First-principles data

Compound; Symmetry; System; lab value; Method; Enthalpy of formation [eV atom⁻¹]
Dy3Ni4Si4; Immm; -; -; DFT (r2SCAN); -0.81
Sn₁₅SiO₃₂; Fmmm, orthorhombic; -; -; r2SCANh; -1.90
Zn₉AgMn₂; P4/mmm, tetragonal; -; -; DFT (r2SCAN); -0.07
TiCu3; Pmmn; -; -; DFT (r2SCAN); -0.10
VNb₄Si₃; I4/mcm, tetragonal; -; -; DFT (r2SCAN); -0.71
ThB₄; P4/mbm, tetragonal; -; formation enthalpy = -217.6 kJ/mol, or -0.4511 eV/atom (tetragonal, 298 K); r2SCAN+rVV10; -0.66
MgAl2Te4; I-4; -; -; DFT (r2SCAN); -0.71
Ca₈Pt₆AlPF₄₈; R3̄, rhombohedral; NM calculation; -; r2SCAN0; -2.93
Zr₄CaS₈; R3̄m, rhombohedral; -; -; r2SCAN+rVV10; -1.94
HfCs₂Se₃; Cmcm, orthorhombic; -; -; r2SCAN+rVV10; -1.62
Mn₈Ge; Fmmm, orthorhombic; -; -; DFT (r2SCAN); -0.04
GeSb₄Se₈; F4̄3m, cubic; -; -; r2SCAN+rVV10; -0.26